Computed values

Calculations on gaseous VBr (name: vanadium monobromide) with G0W0@ωB97X-D3(BJ)//ωB97X-D3(BJ) (remark: not checked against measurements) yield a binding energy of occupied level 1 (counted from the highest, with levels of like energy grouped) of 7.5 eV, a binding energy of occupied level 2 (counted from the highest, with levels of like energy grouped) of 8.4 eV, a binding energy of occupied level 3 (counted from the highest, with levels of like energy grouped) of 9.5 eV, a binding energy of occupied level 4 (counted from the highest, with levels of like energy grouped) of 9.8 eV, a binding energy of occupied level 5 (counted from the highest, with levels of like energy grouped) of 10.3 eV and a binding energy of occupied level 6 (counted from the highest, with levels of like energy grouped) of 10.7 eV. With G0W0@ωB97X-D3(BJ)//ωB97X-D3(BJ), we obtain for gaseous BMe(OH)2 (name: dihydroxy(methyl)borane) a binding energy of occupied level 1 (counted from the highest, with levels of like energy grouped) of 12.2 eV, a binding energy of occupied level 2 (counted from the highest, with levels of like energy grouped) of 12.2 eV, a binding energy of occupied level 3 (counted from the highest, with levels of like energy grouped) of 13.5 eV, a binding energy of occupied level 4 (counted from the highest, with levels of like energy grouped) of 13.6 eV, a binding energy of occupied level 5 (counted from the highest, with levels of like energy grouped) of 14.0 eV and a binding energy of occupied level 6 (counted from the highest, with levels of like energy grouped) of 14.9 eV. Calculations on gaseous AsCl2(SMe) (name: dichloro(methanethiolato)arsine) with G0W0@ωB97X-D3(BJ)//ωB97X-D3(BJ) yield a binding energy of occupied level 1 (counted from the highest, with levels of like energy grouped) of 9.8 eV, a binding energy of occupied level 2 (counted from the highest, with levels of like energy grouped) of 10.2 eV, a binding energy of occupied level 3 (counted from the highest, with levels of like energy grouped) of 11.5 eV, a binding energy of occupied level 4 (counted from the highest, with levels of like energy grouped) of 11.9 eV, a binding energy of occupied level 5 (counted from the highest, with levels of like energy grouped) of 12.8 eV and a binding energy of occupied level 6 (counted from the highest, with levels of like energy grouped) of 14.2 eV. With G0W0@ωB97X-D3(BJ)//ωB97X-D3(BJ), we obtain for gaseous ScH(NHMe)2 (name: hydridobis(methylamido)scandium) (remark: not checked against measurements) a binding energy of occupied level 1 (counted from the highest, with levels of like energy grouped) of 8.7 eV, a binding energy of occupied level 2 (counted from the highest, with levels of like energy grouped) of 9.0 eV, a binding energy of occupied level 3 (counted from the highest, with levels of like energy grouped) of 9.4 eV, a binding energy of occupied level 4 (counted from the highest, with levels of like energy grouped) of 11.3 eV, a binding energy of occupied level 5 (counted from the highest, with levels of like energy grouped) of 11.7 eV and a binding energy of occupied level 6 (counted from the highest, with levels of like energy grouped) of 13.7 eV. Calculations on gaseous Mg(NHMe)(NEtMe) (name: (ethylmethylamido)(methylamido)magnesium) with G0W0@ωB97X-D3(BJ)//ωB97X-D3(BJ) yield a binding energy of occupied level 1 (counted from the highest, with levels of like energy grouped) of 7.6 eV. With G0W0@ωB97X-D3(BJ)//ωB97X-D3(BJ), we obtain for gaseous Ru(cod)(CO) (name: carbonyl(1,5-cyclooctadiene)ruthenium) (remark: not checked against measurements) a binding energy of occupied level 1 (counted from the highest, with levels of like energy grouped) of 6.8 eV, a binding energy of occupied level 2 (counted from the highest, with levels of like energy grouped) of 7.7 eV, a binding energy of occupied level 3 (counted from the highest, with levels of like energy grouped) of 7.9 eV, a binding energy of occupied level 4 (counted from the highest, with levels of like energy grouped) of 8.2 eV, a binding energy of occupied level 5 (counted from the highest, with levels of like energy grouped) of 9.4 eV and a binding energy of occupied level 6 (counted from the highest, with levels of like energy grouped) of 9.7 eV. With G0W0@ωB97X-D3(BJ)//ωB97X-D3(BJ), we obtain for gaseous InCl(PH3) (name: chloro(phosphine)indium) a binding energy of occupied level 1 (counted from the highest, with levels of like energy grouped) of 9.0 eV. Calculations on gaseous MgClBr (name: bromochloromagnesium) with G0W0@ωB97X-D3(BJ)//ωB97X-D3(BJ) yield a binding energy of occupied level 1 (counted from the highest, with levels of like energy grouped) of 11.0 eV. With G0W0@ωB97X-D3(BJ)//ωB97X-D3(BJ), we obtain for gaseous Co(EtCp) (name: (ethylcyclopentadienyl)cobalt) (remark: not checked against measurements) a binding energy of occupied level 1 (counted from the highest, with levels of like energy grouped) of 6.5 eV, a binding energy of occupied level 2 (counted from the highest, with levels of like energy grouped) of 7.1 eV, a binding energy of occupied level 3 (counted from the highest, with levels of like energy grouped) of 7.5 eV, a binding energy of occupied level 4 (counted from the highest, with levels of like energy grouped) of 8.1 eV, a binding energy of occupied level 5 (counted from the highest, with levels of like energy grouped) of 8.2 eV and a binding energy of occupied level 6 (counted from the highest, with levels of like energy grouped) of 8.5 eV. Calculations on gaseous Nb(O)Me2 (name: dimethyloxoniobium) with G0W0@ωB97X-D3(BJ)//ωB97X-D3(BJ) (remark: not checked against measurements) yield a binding energy of occupied level 1 (counted from the highest, with levels of like energy grouped) of 7.7 eV, a binding energy of occupied level 2 (counted from the highest, with levels of like energy grouped) of 10.0 eV, a binding energy of occupied level 3 (counted from the highest, with levels of like energy grouped) of 10.4 eV, a binding energy of occupied level 4 (counted from the highest, with levels of like energy grouped) of 12.1 eV, a binding energy of occupied level 5 (counted from the highest, with levels of like energy grouped) of 12.1 eV and a binding energy of occupied level 6 (counted from the highest, with levels of like energy grouped) of 12.2 eV. Calculations on gaseous VO2F (name: fluorodioxovanadium) with G0W0@ωB97X-D3(BJ)//ωB97X-D3(BJ) (remark: not checked against measurements) yield a binding energy of occupied level 1 (counted from the highest, with levels of like energy grouped) of 12.0 eV, a binding energy of occupied level 2 (counted from the highest, with levels of like energy grouped) of 13.1 eV, a binding energy of occupied level 3 (counted from the highest, with levels of like energy grouped) of 13.4 eV, a binding energy of occupied level 4 (counted from the highest, with levels of like energy grouped) of 13.9 eV, a binding energy of occupied level 5 (counted from the highest, with levels of like energy grouped) of 14.3 eV and a binding energy of occupied level 6 (counted from the highest, with levels of like energy grouped) of 14.8 eV. Calculations on gaseous AlH3(SMe2) (name: (dimethyl sulfide)trihydridoaluminium) with G0W0@ωB97X-D3(BJ)//ωB97X-D3(BJ) yield a binding energy of occupied level 1 (counted from the highest, with levels of like energy grouped) of 10.3 eV. Calculations on gaseous Sc(NH2) (name: amidoscandium) with G0W0@ωB97X-D3(BJ)//ωB97X-D3(BJ) (remark: not checked against measurements) yield a binding energy of occupied level 1 (counted from the highest, with levels of like energy grouped) of 6.1 eV, a binding energy of occupied level 2 (counted from the highest, with levels of like energy grouped) of 6.1 eV, a binding energy of occupied level 3 (counted from the highest, with levels of like energy grouped) of 9.6 eV, a binding energy of occupied level 4 (counted from the highest, with levels of like energy grouped) of 12.6 eV, a binding energy of occupied level 5 (counted from the highest, with levels of like energy grouped) of 15.9 eV and a binding energy of occupied level 6 (counted from the highest, with levels of like energy grouped) of 25.4 eV. Calculations on gaseous MeCpH (name: 1-methylcyclopentadiene) with G0W0@ωB97X-D3(BJ)//ωB97X-D3(BJ) yield a binding energy of occupied level 1 (counted from the highest, with levels of like energy grouped) of 8.3 eV, a binding energy of occupied level 2 (counted from the highest, with levels of like energy grouped) of 10.8 eV, a binding energy of occupied level 3 (counted from the highest, with levels of like energy grouped) of 12.1 eV, a binding energy of occupied level 4 (counted from the highest, with levels of like energy grouped) of 12.5 eV, a binding energy of occupied level 5 (counted from the highest, with levels of like energy grouped) of 12.8 eV and a binding energy of occupied level 6 (counted from the highest, with levels of like energy grouped) of 13.6 eV. With G0W0@ωB97X-D3(BJ)//ωB97X-D3(BJ), we obtain for gaseous ScHEt2 (name: diethylhydridoscandium) (remark: not checked against measurements) a binding energy of occupied level 1 (counted from the highest, with levels of like energy grouped) of 8.5 eV, a binding energy of occupied level 2 (counted from the highest, with levels of like energy grouped) of 8.6 eV, a binding energy of occupied level 3 (counted from the highest, with levels of like energy grouped) of 9.5 eV, a binding energy of occupied level 4 (counted from the highest, with levels of like energy grouped) of 12.6 eV, a binding energy of occupied level 5 (counted from the highest, with levels of like energy grouped) of 13.2 eV and a binding energy of occupied level 6 (counted from the highest, with levels of like energy grouped) of 14.9 eV. Calculations on gaseous SbCl2(NMe2) (name: dichloro(dimethylamido)antimony) with G0W0@ωB97X-D3(BJ)//ωB97X-D3(BJ) yield a binding energy of occupied level 1 (counted from the highest, with levels of like energy grouped) of 9.2 eV. Calculations on gaseous YH(OiPr)2 (name: hydridodiisopropoxoyttrium) with G0W0@ωB97X-D3(BJ)//ωB97X-D3(BJ) (remark: not checked against measurements) yield a binding energy of occupied level 1 (counted from the highest, with levels of like energy grouped) of 8.8 eV, a binding energy of occupied level 2 (counted from the highest, with levels of like energy grouped) of 10.0 eV, a binding energy of occupied level 3 (counted from the highest, with levels of like energy grouped) of 10.2 eV, a binding energy of occupied level 4 (counted from the highest, with levels of like energy grouped) of 12.8 eV, a binding energy of occupied level 5 (counted from the highest, with levels of like energy grouped) of 13.3 eV and a binding energy of occupied level 6 (counted from the highest, with levels of like energy grouped) of 13.8 eV. With G0W0@ωB97X-D3(BJ)//ωB97X-D3(BJ), we obtain for gaseous Re(OH) (name: hydroxorhenium) (remark: not checked against measurements) a binding energy of occupied level 1 (counted from the highest, with levels of like energy grouped) of 7.1 eV, a binding energy of occupied level 2 (counted from the highest, with levels of like energy grouped) of 8.9 eV, a binding energy of occupied level 3 (counted from the highest, with levels of like energy grouped) of 9.1 eV, a binding energy of occupied level 4 (counted from the highest, with levels of like energy grouped) of 9.6 eV, a binding energy of occupied level 5 (counted from the highest, with levels of like energy grouped) of 9.9 eV and a binding energy of occupied level 6 (counted from the highest, with levels of like energy grouped) of 12.2 eV. With G0W0@ωB97X-D3(BJ)//ωB97X-D3(BJ), we obtain for gaseous NEt (name: ethylnitrene) (remark: not checked against measurements) a binding energy of occupied level 1 (counted from the highest, with levels of like energy grouped) of 10.9 eV, a binding energy of occupied level 2 (counted from the highest, with levels of like energy grouped) of 12.1 eV, a binding energy of occupied level 3 (counted from the highest, with levels of like energy grouped) of 13.2 eV, a binding energy of occupied level 4 (counted from the highest, with levels of like energy grouped) of 13.5 eV, a binding energy of occupied level 5 (counted from the highest, with levels of like energy grouped) of 14.0 eV and a binding energy of occupied level 6 (counted from the highest, with levels of like energy grouped) of 14.5 eV. With G0W0@ωB97X-D3(BJ)//ωB97X-D3(BJ), we obtain for gaseous TiCl3(NCO) (name: trichloro(isocyanato)titanium) (remark: not checked against measurements) a binding energy of occupied level 1 (counted from the highest, with levels of like energy grouped) of 11.6 eV, a binding energy of occupied level 2 (counted from the highest, with levels of like energy grouped) of 11.9 eV, a binding energy of occupied level 3 (counted from the highest, with levels of like energy grouped) of 12.7 eV, a binding energy of occupied level 4 (counted from the highest, with levels of like energy grouped) of 12.9 eV, a binding energy of occupied level 5 (counted from the highest, with levels of like energy grouped) of 13.2 eV and a binding energy of occupied level 6 (counted from the highest, with levels of like energy grouped) of 13.5 eV. Calculations on gaseous GeMe3(SiMe3) (name: trimethyl(trimethylsilyl)germane) with G0W0@ωB97X-D3(BJ)//ωB97X-D3(BJ) yield a binding energy of occupied level 1 (counted from the highest, with levels of like energy grouped) of 8.9 eV, a binding energy of occupied level 2 (counted from the highest, with levels of like energy grouped) of 10.3 eV, a binding energy of occupied level 3 (counted from the highest, with levels of like energy grouped) of 11.0 eV, a binding energy of occupied level 4 (counted from the highest, with levels of like energy grouped) of 13.5 eV, a binding energy of occupied level 5 (counted from the highest, with levels of like energy grouped) of 13.8 eV and a binding energy of occupied level 6 (counted from the highest, with levels of like energy grouped) of 14.2 eV. With G0W0@ωB97X-D3(BJ)//ωB97X-D3(BJ), we obtain for gaseous SnH2(thf) (name: dihydrido(tetrahydrofuran)tin) a binding energy of occupied level 1 (counted from the highest, with levels of like energy grouped) of 7.7 eV. Calculations on gaseous GaHCl2 (name: dichlorohydridogallium) with G0W0@ωB97X-D3(BJ)//ωB97X-D3(BJ) yield a binding energy of occupied level 1 (counted from the highest, with levels of like energy grouped) of 11.9 eV. With G0W0@ωB97X-D3(BJ)//ωB97X-D3(BJ), we obtain for gaseous Ir(CO)2(NO) (name: dicarbonyl(nitrosyl)iridium) (remark: not checked against measurements) a binding energy of occupied level 1 (counted from the highest, with levels of like energy grouped) of 8.8 eV, a binding energy of occupied level 2 (counted from the highest, with levels of like energy grouped) of 9.2 eV, a binding energy of occupied level 3 (counted from the highest, with levels of like energy grouped) of 9.5 eV, a binding energy of occupied level 4 (counted from the highest, with levels of like energy grouped) of 9.7 eV, a binding energy of occupied level 5 (counted from the highest, with levels of like energy grouped) of 10.3 eV and a binding energy of occupied level 6 (counted from the highest, with levels of like energy grouped) of 16.2 eV.